Computed values

With r2SCAN, we obtain for the (110) surface of andalusite (Al2SiO5) an ionization potential (IP) of 7.75 eV.
Calculations on the (10-12) surface of SrMg2Se3 [P-3m1] with r2SCAN+rVV10 yield an ionization potential (IP) of 5.01 eV.
With r2SCAN, we obtain for the (110) surface of Al2SnS4 [I422] an ionization potential (IP) of 5.97 eV.
Calculations on the (01-11) surface of BaMg2Bi2 [P-3m1] with r2SCAN yield an ionization potential (IP) of 3.81 eV.
Calculations on the (110) surface of Sc3ZrRh4SbTe3 [P-43m] with r2SCAN yield an ionization potential (IP) of 3.74 eV.
With r2SCAN+rVV10, we obtain for the (100) surface of Se2O5 [P21/c] an ionization potential (IP) of 8.53 eV.
With r2SCAN, we obtain for the (010) surface of ZnGeN2 [Pmc21] an ionization potential (IP) of 5.31 eV.
Calculations on the (310) surface of GeMo2O6 [Pbcn] with r2SCAN yield an ionization potential (IP) of 5.59 eV.
Calculations on the (001) surface of ZnHPTeO6 [P21] with r2SCAN+D4 yield an ionization potential (IP) of 6.55 eV.
With r2SCAN, we obtain for the (010) surface of GaSi3C3N [Pm] an ionization potential (IP) of 5.02 eV.
Calculations on the (110) surface of Y2(CN2)3 [C2/m] with r2SCAN yield an ionization potential (IP) of 6.45 eV.
With r2SCAN, we obtain for the (101) surface of ScInTiO5 [Pnma] an ionization potential (IP) of 6.51 eV.